| Formula | System | Theory | Remark | Initial-state Bader charge of Hf (no core hole) [e] | Bader charge of Hf with the core hole (hole charge included) [e] |
|---|---|---|---|---|---|
| (-111) face of monoclinic-phase HfO2 hydroxylated to 2.3 terminal and 2.3 bridging OH nm⁻² with 2.3 coadsorbed H2O nm⁻² | surface Hf atom (bonded to 7 O, and to F of the adsorbate; 2.4 Å below the adsorbate-free surface's top heavy atom) beside reacted F2 (split into 2 × F (on Hf)), coverage 0.76 per nm² | r²SCAN on r²SCAN+rVV10 geometries | other products may be lower | 2.67 | 2.81 |